formula	symmetry	case	experiment	theory	remark	result
monoclinic S₄Sn₅Te	Cc	-	-	DFT (r2SCAN)	-	shear modulus G 13 GPa; E 32 GPa
cubic Al₃O₆SrTl	P4̄3m	-	-	DFT (r2SCAN)	-	ΔEf -2.9 eV atom⁻¹
RbKBi2O6	P4/mmm	-	-	DFT (r2SCAN)	-	current spin polarization (I_maj − I_min)/(I_maj + I_min) 0.00 %; smallest principal value of the plasma frequency tensor 2.49 eV; maximum directional plasma frequency ωp,max 2.50 eV; ρ0λ 33.9 10⁻¹⁶ Ω m²; ρλ along the best axis 33.4 10⁻¹⁶ Ω m²; (ρλ)_max (worst axis) 34.8 10⁻¹⁶ Ω m²
orthorhombic Cu₂MgSe₄Si	Pmn2₁	-	density 4.676 g/cm³ (orthorhombic, single crystal, calculated from X-ray cell)	hybrid DFT (HSE06)	-	calculated minimum vertical gap between the valence and conduction bands 2.11 eV; calculated SOC-corrected band gap 2.08 eV; mass per unit volume 4.61 g/cm^3; E_hull (compound itself excluded from the hull) -16 meV atom⁻¹
GaVO4	P2/c	-	-	DFT (r2SCAN)	-	direction-averaged CLTE at room temperature (full QHA with r2SCAN) 19.5 10⁻⁶/K; r²SCAN fraction of the positive part of CTE(300 K) compensated by modes with γi < 0 6 %
monoclinic Ca₂Pd₂Sn	C2/c	-	-	r2SCAN, for the best-conducting or the mean polarisation	above a zero of ε1 at 3.49 eV that is too damped to count	lowest plasmon resonance energy (max-conductivity or avg. polarization) 10.85 eV
Mg2Pb	P42/mnm	-	-	hybrid DFT (HSE06)	-	net spin moment 0.0 μ_B/atom
trigonal Al₂Ge₂Ni₂O₉	P3̄c1	temperature: 300	-	r2SCAN+U	without scattering by spins	lattice thermal conductivity along the most conductive direction at room temperature (BTE, r2SCAN+U) 19.12 W/mK; r2SCAN+U BTE mean phonon thermal conductivity at room temperature neglecting phonon-isotope scattering 16.69 W/mK; BTE-calculated LTC along the a axis at room temperature using r2SCAN+U 14.86 W/mK; lattice thermal conductivity along the b axis at room temperature (BTE, r2SCAN+U) 14.86 W/mK; c-axis lattice thermal conductivity at room temperature from the Boltzmann transport equation with r2SCAN+U 19.12 W/mK
monoclinic STe₅	C2	-	-	hybrid DFT (HSE06)	-	calculated minimum vertical gap between the valence and conduction bands 1.62 eV; mass per unit volume 5.22 g/cm^3; E_hull (compound itself excluded from the hull) 26 meV atom⁻¹
sternbergite (AgFe₂S₃)	-	-	-	DFT (r2SCAN)	-	calculated E_gap 0.9 eV
rhombohedral Ge₂I₂Te	R3̄m	-	-	DFT (r2SCAN)	-	volume per atom 33 Å³ per atom
tetragonal Bi₄O₁₂Ra₃	P4/mmm	-	-	DFT-PBEsol	-	bulk modulus B0 105 GPa
hexagonal Mg₄O₅V	P6₃/mmc	-	-	r2SCAN+U	-	shear modulus G 129 GPa; E 310 GPa
columbite-type nickel metavanadate	-	-	-	HSE06, on the structure from r2SCAN+U	-	optical dielectric constant 6.28
B6As2P	Fddd	-	-	r2SCAN+rVV10	-	net spin moment 0.0 μ_B/atom
CsZr2Ti3NbO13	P-1	(100) surface	-	DFT (r2SCAN)	-	surface energy σ 0.1 J/m^2
trigonal C₃Nb₄O₂	P3̄m1	-	-	DFT (r2SCAN)	-	mass per unit volume 6.85 g/cm^3; E_hull (compound itself excluded from the hull) 142 meV atom⁻¹; cohesive energy (E_coh) 7.25 eV atom⁻¹; DOS at the Fermi level 0.02 per eV per atom
Cu6Mn13Al5Te24	C222	-	-	r2SCAN+rVV10, quasi-harmonic to first order	-	orientationally averaged coefficient of linear thermal expansion α at room temperature from r2SCAN with van der Waals interactions 5.0 10⁻⁶/K; average linear thermal expansion coefficient from 300 to 1000 K calculated with r2SCAN 5.6 10⁻⁶/K; r2SCAN-calculated mean Grüneisen constant at room temperature 0.53; thermal pressure coefficient αK_T at room temperature calculated with r²SCAN 0.73 MPa/K
orthorhombic ClH₂Ni₂O₃	Pnma	temperature: 300	-	Boltzmann equation in PET-OMat, on a structure that the potential relaxed and DFT didn't	-	κC/(κP + κC) at room temperature (phonon BTE, ML potential) 10.23 %; MLIP-BTE ratio of four-phonon to total scattering for heat-conducting modes at room temperature 9.5 %; phonon mean free path at 50% cumulative lattice thermal conductivity at room temperature (BTE, machine-learning potential) 20.4 nm; lattice contribution to the a-axis thermal conductivity at room temperature (MLFF + BTE) 4.27 W/mK; MLIP-based phonon thermal conductivity in the b direction at room temperature from Boltzmann transport theory 3.59 W/mK; c-axis lattice thermal conductivity at room temperature from the Boltzmann transport equation with a machine-learned potential 3.30 W/mK
tetragonal BiCu₂Ga₄	I4/mmm	-	-	DFT-PBEsol	-	volume per atom 17 Å³ per atom
tetragonal Ge₅SbTe₄	I4/mmm	-	-	r2SCAN+rVV10	-	ΔEf 0.0 eV atom⁻¹
monoclinic gadolinium metaborate	C2/m	-	-	hybrid DFT (HSE06)	-	calculated E_gap 7.3 eV
rhombohedral Se₄Sn₂Zr	R3̄m	-	-	r2SCAN+rVV10	without scattering by electrons; metallic, and in good metals electrons carry most of the heat; the lattice part leaves out scattering by electrons, so may be too high	r2SCAN phonon thermal conductivity in the a direction at room temperature from Boltzmann transport theory 6.41 W/mK; phonon thermal conductivity along b at room temperature from r²SCAN Boltzmann transport calculations 6.41 W/mK; κL,c(300 K) from DFT (r2SCAN) + phonon BTE 0.42 W/mK; directionally averaged lattice thermal conductivity κl at room temperature for a monoisotopic composition (Peierls–Boltzmann equation, r2SCAN) 4.58 W/mK; κL along the highest-κ direction at room temperature (r2SCAN, BTE) 6.41 W/mK
hexagonal C₃InTi₄	P6₃/mmc	-	-	DFT (r2SCAN)	-	net spin moment 0.0 μ_B/atom
Ti3W2O12	Pbcn	(110) surface	-	DFT (r2SCAN)	-	surface energy σ 0.8 J/m^2
orthorhombic Be₅N₆Si₂	C222	-	-	hybrid DFT (HSE06)	-	ΔEf -1.2 eV atom⁻¹
3C-silicon carbide	-	temperature: 300	thermal conductivity 4.9 W/(cm K) (β)	DFT (r2SCAN)	-	κL,c(300 K) from DFT (r2SCAN) + phonon BTE 491.76 W/mK
triclinic Br₃CsF₂MoO(100) surface	P1̄	-	-	r2SCAN+rVV10	-	surface energy σ 0.1 J/m^2
Rb2TeO3	P-3	(0001) surface	-	DFT (r2SCAN)	may be polar	surface energy σ 0.5 J/m^2
BiSnSbO6	P312	-	-	DFT (r2SCAN)	-	bulk modulus B0 146 GPa
CdSnGeP2Cl2	P3m1	-	-	r2SCANh	-	net spin moment 0.0 μ_B/atom
B1 barium selenide	-	temperature: 300, bands: hse06, carriers: holes, doping: 19	band gap 3.7 eV	derived from HSE06 and from r2SCAN's bands fitted to HSE06's (with spin-orbit coupling)	-	calculated SOC-corrected band gap 2.66 eV